First-principles data

rearranged configuration of F-bearing a-SiO2 after F-for-O substitution (1.4 O nm⁻², 2 F per O), 1.45 nm² slab cell; HSE06//r2SCAN+rVV10 (remark: one patch of a glass that a learned potential made); vacuum level shift relative to the unmodified surface, referenced to the electrostatic potential deep in the slab 0.03 eV